Computed values

Crystal & Symmetry & Case & Method & Remark & Result \\
\hline
NiAs-type SnIr(110) slab & P6$_{3}$/mmc & 10.4 Å thick film & PBEsol+SOC & - & density of states within about 0.2 eV of the Fermi level 0.491 states/eV per atom \\
CaNi2P4 & Fddd & (010) surface, 4.6 Å film & r2SCAN+rVV10 & doubtful & density of states within about 0.2 eV of the Fermi level 0.428 states/eV per atom \\
Sc3GeS2 & P-3m1 & (11-20) surface, 7.4 Å film & DFT (PBEsol) & - & density of states within about 0.2 eV of the Fermi level 0.550 states/eV per atom \\
ordered Zr$_{2}$Ge$_{0.5}$Si$_{0.5}$(101) slab & P4/mcc & 8.3 Å thick film & DFT-LDA & - & density of states within about 0.2 eV of the Fermi level 0.892 states/eV per atom \\
TiGe & Cmcm & - & vdW-DF2 & - & density of states within about 0.2 eV of the Fermi level 0.534 states/eV per atom; mean Fermi velocity 2.638 10⁵ m/s \\
Pd$_{2}$Te & - & (001)-cut slab, ca. 12 Å thick, outermost palladium exchanged for silver & DFT-LDA & - & density of states within about 0.2 eV of the Fermi level 0.510 states/eV per atom \\
Ir$_{2}$Si(001) slab & Pnma & 7.6 Å thick film & DFT (PBEsol) & - & density of states within about 0.2 eV of the Fermi level 0.664 states/eV per atom \\
SrAgIn2Sn & I4mm & (100) surface, 6.9 Å film & r2SCAN meta-GGA & - & density of states within about 0.2 eV of the Fermi level 0.376 states/eV per atom \\
RhRu$_{5}$(11$\bar{2}$0) slab & P$\bar{6}$m2 & 8.1 Å thick film & r2SCAN meta-GGA & - & density of states within about 0.2 eV of the Fermi level 1.395 states/eV per atom \\
MgMo4Ir5 & P4/mmm & (110) surface, 3.9 Å film & HSE06 hybrid DFT & - & density of states within about 0.2 eV of the Fermi level 0.697 states/eV per atom \\
In$_{2}$ZnIr(11$\bar{2}$0) slab & P6$_{3}$/mmc & 11.1 Å thick film & HSE12 & - & density of states within about 0.2 eV of the Fermi level 0.273 states/eV per atom \\
SnAg$_{5}$ & - & (010)-cut slab, slab thickness ca. 9 Å, Miller indices {110} in the underlying cubic lattice, Au substitution at the outermost Ag positions & r2SCAN meta-GGA & - & density of states within about 0.2 eV of the Fermi level 0.251 states/eV per atom \\